| Compound | Symmetry | System | Theory | Remark | Result | experiment |
|---|---|---|---|---|---|---|
| HgCd₃S₃Te | R3m, No. 160 | fixed HgZn₃S₃Te cell | HISS | - | calculated lowest direct bandgap 0.560 eV | - |
| Ba2SH2 | P-3m1 | - | r2SCAN meta-GGA | - | harmonic mean of the directional hole effective masses 0.721 m₀ | - |
| Sr2ZnO2I2 | C2/m | - | DFT (PBEsol) | - | calculated lowest direct bandgap 3.366 eV | - |
| NaLiIn2Te4 | I-4 | - | DFT-LDA | - | harmonic mean of the directional hole effective masses 0.378 m₀ | - |
| AlPOS₃ | P1, No. 1 | - | MACE-MPA-0 (machine-learned potential) | - | E_f -1.04 eV/atom | - |
| GaAl₂PSb₂ | P3m1, No. 156 | - | DFT (PBEsol) | - | arithmetic mean of the Voigt and Reuss shear moduli 33.23 GPa; VRH Young's modulus 84.28 GPa; elastic stiffness coefficient c11 109.6 GPa; elastic stiffness coefficient c12 38.32 GPa; elastic stiffness coefficient c13 32.20 GPa; elastic stiffness coefficient c33 120.2 GPa | - |
| Rb₄AuBr₂Cl | P2/m, No. 10 | - | DFT-LDA | doubtful | harmonic mean of the directional hole effective masses 1.454 m₀ | - |
| gamma-Mg₂GeO₄ | - | +3% uniaxial deformation along [001] | HSE06 hybrid DFT | - | density 4.328 g/cm³; mean nearest-neighbour distance 1.862 angstrom; min. Ge–1NN distance 1.784 angstrom; distance from germanium to the furthest atom in its first coordination sphere 1.784 angstrom; average transverse strain -0.805 % | unstrained Mg2GeO4 (spinel, Fd-3m): density 4.38 g/cm³ |
| In₃AlSb₄ | Amm2, No. 38 | - | HSE06 hybrid DFT | - | calculated lowest direct bandgap 0.684 eV | - |
| TaZrTi2N4 | Pmm2 | - | SevenNet-l3i5 (machine-learned potential) | - | arithmetic mean of the Voigt and Reuss shear moduli 132.7 GPa; VRH Young's modulus 348.9 GPa; Hill-averaged Poisson ratio 0.315; longitudinal wave speed c_L in a polycrystal 7.657 km/s; polycrystalline transverse sound velocity 3.981 km/s; Debye temperature from elastic wave velocities 605.6 K | - |
| AgNiP | P-6m2 | - | SevenNet-0 (machine-learned potential) | doubtful: it relaxed to a cell whose proportions differ from the given one's by over 8% | mean atomic volume 15.2 Å³ per atom | - |
| LiNbOsSn | F-43m | - | DFT (PBEsol) | - | harmonic mean of the directional hole effective masses 0.487 m₀; arithmetic mean of the Voigt and Reuss shear moduli 80.76 GPa; VRH Young's modulus 211.0 GPa; elastic stiffness coefficient c11 253.7 GPa; elastic stiffness coefficient c12 145.2 GPa | - |